Computed values

crystal, case, theory, remark, result
TiN(001)/a-ZrO₂/TiN(001) stack with 5.2 extra O atoms per nm², O atom (bonded to 2 Zr at 1.91 to 2.00 Å with an angle of 160°; 4.3 Å into the amorphous ZrO2 from the electrode's outer plane) in a stack, r2SCAN ΔSCF, atoms' shifts narrowly missed their lab check; one small model of the interface; the oxide's binding energies are probably too high, "XPS binding energy of O 1s with respect to the Fermi level, calibrated to a single experimental line 529.48 eV"
baddeleyite-type HfO₂, "vacancy-assisted diffusion of substitutional Sn on Hf sites, path: the lowest for long-range travel along one line, charge -4", hybrid DFT (HSE06), a rival form or path lies close; not checked against measurements, "volume of migration, defined as +∂Em/∂p -1.2 Å³; biaxial strain sensitivity of the activation energy for migration, (001) plane, tension positive -261 meV/%; strain sensitivity of the diffusion (migration) barrier, ∂Em/∂ε, uniaxial stress along [100], tension positive -114 meV/%"